{"compound": "a shorted capacitor of wurtzite Al0.67Sc0.33N (0001) between Al(111) electrodes", "system": "8 cation planes thick, ordered alloy with zigzag chains of the rarer cation, fcc Al strained to fit the film, abrupt single-domain model, with 1/3 H added for each outermost cation at its top interface, polarized away from the top interface", "method": "LDA on r²SCAN+rVV10 geometries", "remark": "not checked against measurements; an electrode reconstructed; an electrode reconstructed in the reference capacitor", "top-interface n-type SBH change from its stoichiometric value [eV]": 0.05}
{"compound": "a shorted capacitor of tetragonal (P4mm) PbTiO3 (001) between Pt(001) electrodes", "system": "17 cation planes thick, ending in TiO2, fcc Pt strained to fit the film, abrupt single-domain model, with Sn in place of all the outermost cations at its top interface, polarized away from the top interface", "method": "RPBE on r²SCAN+rVV10 geometries", "remark": "not checked against measurements", "top-interface n-type SBH change from its stoichiometric value [eV]": -0.01}
{"compound": "polar Pca2_1 Hf₀.₅Zr₀.₅O₂(001) slab between the Ti faces of two TiN(111) electrodes shorted together", "system": "8 cation planes thick, ordered alloy, rock-salt TiN strained to fit the film, abrupt single-domain model, polarization counted from cubic fluorite, with 1/6 O removed for each outermost cation at its top interface, polarized toward the top interface", "method": "RPBE on r²SCAN+rVV10 geometries", "remark": "not checked against measurements; a band edge is near the Fermi level in r2SCAN+rVV10, so carriers may spill into the film; the reference film became distorted at an interface", "top-interface n-type SBH change from its stoichiometric value [eV]": -0.19}
{"compound": "MFM capacitor at V = 0 (film: Pca21 Hf₀.₅Zr₀.₅O₂ (001), both electrodes: Mo (110))", "system": "t = 8 cation layers, ordered alloy, bcc Mo strained to film, monodomain, abrupt interfaces, P = 0 for cubic fluorite, +1/2 N per outermost cation at top interface, P up (toward top)", "method": "RPBE on r²SCAN+rVV10 geometries", "remark": "not checked against measurements", "top-interface n-type SBH change from its stoichiometric value [eV]": 0.17}
{"compound": "w-Al₀.₆₇Sc₀.₃₃N(0001) capacitor (Pt(111) electrodes, shorted, V = 0)", "system": "8 cation planes thick, ordered alloy with zigzag chains of the rarer cation, fcc Pt strained to fit the film, abrupt single-domain model, with 1/3 H added for each outermost cation at its top interface, polarized toward the top interface", "method": "TASK on r²SCAN+rVV10 geometries", "remark": "not checked against measurements", "top-interface n-type SBH change from its stoichiometric value [eV]": -0.08}
{"compound": "MFM capacitor at V = 0 (film: Pca21 Hf₀.₅Zr₀.₅O₂ (001), both electrodes: W (110))", "system": "8 cation planes thick, ordered alloy, bcc W strained to fit the film, abrupt single-domain model, polarization counted from cubic fluorite, with Ta in place of all the outermost cations and 1/2 O added for each outermost cation at its top interface, polarized toward the top interface", "method": "r²SCAN+rVV10", "remark": "not checked against measurements", "top-interface n-type SBH change from its stoichiometric value [eV]": -0.70}
{"compound": "short-circuited SrRuO₃/PbTiO₃/SrRuO₃ (001) capacitor with a tetragonal P4mm film and SrO-terminated electrodes", "system": "17 cation planes thick, ending in TiO2, cubic perovskite SrRuO3 strained to fit the film, abrupt single-domain model, with Hf in place of all the outermost cations at its top interface, polarized toward the top interface", "method": "r²SCAN+rVV10", "remark": "not checked against measurements; sensitive to spin; a band edge is near the Fermi level in r2SCAN+rVV10, so carriers may spill into the film; sensitive to spin in the reference capacitor; carriers spilled into the film in r2SCAN+rVV10, so barriers and fields reflect a pinned band edge, not the interface in the reference capacitor", "top-interface n-type SBH change from its stoichiometric value [eV]": 0.19}
{"compound": "short-circuited SrRuO₃/BaTiO₃/SrRuO₃ (001) capacitor with a tetragonal P4mm film and RuO₂-terminated electrodes", "system": "17 cation planes thick, ending in BaO, cubic perovskite SrRuO3 strained to fit the film, abrupt single-domain model, with Pb in place of all the outermost cations at its top interface, polarized away from the top interface", "method": "PBEsol on r²SCAN+rVV10 geometries", "remark": "not checked against measurements; a band edge is near the Fermi level in r2SCAN+rVV10, so carriers may spill into the film; sensitive to spin in the reference capacitor", "top-interface n-type SBH change from its stoichiometric value [eV]": -0.12}
{"compound": "MFM capacitor at V = 0 (film: Pca21 Hf₀.₅Zr₀.₅O₂ (111), both electrodes: Ru (0001))", "system": "6 cation planes thick, ordered alloy, hcp Ru strained to fit the film, abrupt single-domain model, polarization counted from cubic fluorite, with 1/2 O removed and 1/2 N added for each outermost cation at its top interface, polarized away from the top interface", "method": "PBEsol on r²SCAN+rVV10 geometries", "remark": "not checked against measurements", "top-interface n-type SBH change from its stoichiometric value [eV]": -0.12}